DFT results

Compound  Case  Theory  Remark  ¹¹⁵In quadrupolar coupling constant C_Q [MHz]
InGaZnO4 (amorphous, quench rate = 3 K/ps)  In atom (bonded to 5 O at 2.06 to 2.26 Å) (the higher in coupling of 2 such), defect-free, quenched sample 1  LAK on r2SCAN geometries  such values missed their lab check, which had only other elements; a learned potential made the glass  336